Calculated properties

CaNi₂In (Pmma, #51)
functional: DFT (r2SCAN)
lightness (L*): 80
colour parameter a*: 0.00
colour coordinate b*: 7
CIELAB chroma C*: 7

BiPdSnO₆ (P-31c, #163)
functional: DFT (r2SCAN)
lightness (L*): 58
colour parameter a*: -1
colour coordinate b*: 8
CIELAB chroma C*: 8

Sr₂Pt₈P (Amm2, #38)
functional: DFT (r2SCAN)
lightness (L*): 82
colour parameter a*: 0.00
colour coordinate b*: 5
CIELAB chroma C*: 5

AgAu₄Al (Cmmm, #65)
functional: DFT (r2SCAN)
lightness (L*): 89
colour parameter a*: -1
colour coordinate b*: 13
CIELAB chroma C*: 13

SrZn₂ (P6₃/mmc, #194)
functional: DFT (r2SCAN)
lightness (L*): 85
colour parameter a*: -1
colour coordinate b*: 5
CIELAB chroma C*: 5

Sc₄C (P-3m1, #164)
functional: DFT (r2SCAN)
lightness (L*): 73
colour parameter a*: -4
colour coordinate b*: 2
CIELAB chroma C*: 5

Pt5GeSi (P4/mmm)
functional: DFT (r2SCAN)
lightness (L*): 84
colour parameter a*: 1
colour coordinate b*: 1
CIELAB chroma C*: 1

Hf₂ZnB₂ (Cmmm, #65)
functional: DFT (r2SCAN)
lightness (L*): 73
colour parameter a*: -1
colour coordinate b*: 0.00
CIELAB chroma C*: 1

Hf₂Co₃Ni (R-3m, #166)
functional: DFT (r2SCAN)
lightness (L*): 82
colour parameter a*: 0.00
colour coordinate b*: 4
CIELAB chroma C*: 4

B1 lanthanum monoarsenide
functional: r²SCAN+rVV10
lightness (L*): 63
colour parameter a*: 3
colour coordinate b*: 0.00
CIELAB chroma C*: 3

NiRuRh (Imm2, #44)
functional: DFT (r2SCAN)
lightness (L*): 91
colour parameter a*: 0.00
colour coordinate b*: 2
CIELAB chroma C*: 2

ScPd4Ag (C2/m)
functional: DFT (r2SCAN)
lightness (L*): 80
colour parameter a*: -1
colour coordinate b*: 1
CIELAB chroma C*: 2

CaPt₂AuO₆ (Cmmm, #65)
functional: DFT (r2SCAN)
lightness (L*): 58
colour parameter a*: 0.00
colour coordinate b*: -5
CIELAB chroma C*: 5

AuCu3-type ScIn3 (Pm-3m)
functional: DFT (r2SCAN)
lightness (L*): 87
colour parameter a*: -1
colour coordinate b*: 8
CIELAB chroma C*: 8

Ba₃Cu₂Al₇ (R-3m, #166)
functional: DFT (r2SCAN)
lightness (L*): 82
colour parameter a*: -1
colour coordinate b*: 4
CIELAB chroma C*: 4

Sc3Zr3MnAs2 (P-62m)
functional: DFT (r2SCAN)
lightness (L*): 76
colour parameter a*: -1
colour coordinate b*: 5
CIELAB chroma C*: 5

Cu2AuGeS4 (I-42m)
functional: DFT (r2SCAN)
lightness (L*): 57
colour parameter a*: -4
colour coordinate b*: 5
CIELAB chroma C*: 7

YSc₂Ga₉ (P4/mmm, #123)
functional: DFT (r2SCAN)
lightness (L*): 87
colour parameter a*: -2
colour coordinate b*: 0.00
CIELAB chroma C*: 2

Y2Pd3Cu2 (C2/m)
functional: DFT (r2SCAN)
lightness (L*): 77
colour parameter a*: 3
colour coordinate b*: 2
CIELAB chroma C*: 3

SrCaAl₂ (Amm2, #38)
functional: DFT (r2SCAN)
lightness (L*): 75
colour parameter a*: 1
colour coordinate b*: 5
CIELAB chroma C*: 6

Pd₄InSb₁₂ (Im-3, #204)
functional: r²SCAN+rVV10
lightness (L*): 80
colour parameter a*: 2
colour coordinate b*: -3
CIELAB chroma C*: 4

NiIn₃Sn (C2/m, #12)
functional: DFT (r2SCAN)
lightness (L*): 88
colour parameter a*: 1
colour coordinate b*: 0.00
CIELAB chroma C*: 1

GdPdSn (Pnma, #62)
functional: DFT (r2SCAN)
lightness (L*): 72
colour parameter a*: 2
colour coordinate b*: 5
CIELAB chroma C*: 6

V₄Cr₂Ga (R-3m, #166)
functional: DFT (r2SCAN)
lightness (L*): 79
colour parameter a*: -2
colour coordinate b*: 0.00
CIELAB chroma C*: 2

ScCoNi (Imma, #74)
functional: DFT (r2SCAN)
lightness (L*): 83
colour parameter a*: -1
colour coordinate b*: 6
CIELAB chroma C*: 7

Sr₂Bi₄Sb (Fmmm, #69)
functional: r²SCAN+rVV10
lightness (L*): 90
colour parameter a*: 1
colour coordinate b*: 13
CIELAB chroma C*: 13

MnAu₃ (P4/mmm, #123)
functional: DFT (r2SCAN)
lightness (L*): 80
colour parameter a*: 0.00
colour coordinate b*: 0.00
CIELAB chroma C*: 0.00

ZrPtSb (Pnma)
functional: DFT (r2SCAN)
lightness (L*): 76
colour parameter a*: 0.00
colour coordinate b*: 1
CIELAB chroma C*: 2

MgWB₄ (P6/mmm, #191)
functional: DFT (r2SCAN)
lightness (L*): 74
colour parameter a*: 9
colour coordinate b*: 6
CIELAB chroma C*: 10

Y₂NiZn₂ (C2/m, #12)
functional: DFT (r2SCAN)
lightness (L*): 80
colour parameter a*: 1
colour coordinate b*: 5
CIELAB chroma C*: 5

YPdAu2 (Pmmn)
functional: DFT (r2SCAN)
lightness (L*): 74
colour parameter a*: 1
colour coordinate b*: 1
CIELAB chroma C*: 2

HfTi₅Fe₆ (Cmmm, #65)
functional: DFT (r2SCAN)
lightness (L*): 81
colour parameter a*: 1
colour coordinate b*: 0.00
CIELAB chroma C*: 1